Calculated properties

HgLaScCd (F-43m) by TASK -> mean density of states in a window of roughly ±0.2 eV centred on E_F 0.827 states/eV per atom, ⟨v_F⟩ 3.647 10⁵ m/s
NbW (Cmmm) by HSE -> mean density of states in a window of roughly ±0.2 eV centred on E_F 0.629 states/eV per atom, ⟨v_F⟩ 7.445 10⁵ m/s
WTa2Mo6 (P-31m) by LAK -> mean density of states in a window of roughly ±0.2 eV centred on E_F 0.440 states/eV per atom
Pb4CGe3 (P-4m2) by GGA-PBEsol -> mean density of states in a window of roughly ±0.2 eV centred on E_F 0.253 states/eV per atom
Fe5Ga (Cmmm), +1.6% biaxial strain in the (001) plane, other dimensions held by HSE -> mean density of states in a window of roughly ±0.2 eV centred on E_F 0.297 states/eV per atom, degree of spin polarisation around E_F -26.98 %, largest single-site spin moment (m_max) 3.098 μB, strain energy 5.819 meV/atom, mean in-plane stress σ_∥ (positive = tensile) 4.294 GPa
TaZrCrMo3 (R3m), on the lattice of HfZrCrMo3 by r2SCAN+rVV10 (remark: doubtful: the average over energy may be far from the value at the Fermi level itself, and can even change the other way) -> mean density of states in a window of roughly ±0.2 eV centred on E_F 0.583 states/eV per atom
BaAu (R-3m) by DFT-LDA (remark: doubtful) -> mean density of states in a window of roughly ±0.2 eV centred on E_F 0.668 states/eV per atom, ⟨v_F⟩ 3.570 10⁵ m/s, direction-averaged ω_p 3.007 eV, free-carrier plasma energy in the c direction 3.018 eV
Au3In (Pm-3m) by r²SCAN -> mean density of states in a window of roughly ±0.2 eV centred on E_F 0.297 states/eV per atom, ⟨v_F⟩ 12.51 10⁵ m/s
AuCu3 (Pmm2) by HSE -> mean density of states in a window of roughly ±0.2 eV centred on E_F 0.210 states/eV per atom, ⟨v_F⟩ 11.59 10⁵ m/s
cubic TiAl3, -0.5% [110] uniaxial strain by DFT-LDA -> mean density of states in a window of roughly ±0.2 eV centred on E_F 0.577 states/eV per atom, ⟨v_F⟩ 5.251 10⁵ m/s, strain energy 0.242 meV/atom, stress along the uniaxial loading direction (positive for tension) -1.069 GPa
Ta3NbN4 (P-6m2) by r²SCAN -> mean density of states in a window of roughly ±0.2 eV centred on E_F 0.032 states/eV per atom
TiZr2S2Se4 (C2/m), +2.25% biaxial strain in the (010) plane, other dimensions held by GFN1-xTB (tight binding) (remark: doubtful: it relaxed to a cell whose proportions differ from the given one's by over 8%) -> mean density of states in a window of roughly ±0.2 eV centred on E_F 1.123 states/eV per atom, mean in-plane stress σ_∥ (positive = tensile) 1.857 GPa